* MnMoO(PO4) (C2/c): r2SCAN+U ΔH_f -2.3 eV/atom
* Lu2Hf2BS3 (P-3m1): PBE ΔH_f -1.5 eV/atom